{"formula": "pristine ruthenium (0001) substrate", "case": "Br atom (bonded to Si, and to Ru of the surface; one of 3 alike) of intact adsorbed SiBr4, at a coverage of 0.99/nm²", "xc": "r2SCAN+rVV10", "remark": "at best metastable, as a reacted form is lower", "Br–Si bond length [Å]": 2.28, "bromine–ruthenium bond distance to the surface [Å]": 2.63, "vertical offset Δz from the highest non-H atom of the pre-adsorption surface [Å]": 2.6}
{"formula": "bare Si(111), with adatoms and rest atoms (2×2)", "case": "Br atom (bonded to Si of the surface) of reacted HBr (split into Br (on Si) and H (on Si)), coverage 0.65 per nm²", "xc": "r2SCAN+rVV10", "remark": "the real surface's full reconstruction is left out; other products may be lower", "bromine–silicon bond distance to the surface [Å]": 2.24, "vertical offset Δz from the highest non-H atom of the pre-adsorption surface [Å]": 2.5}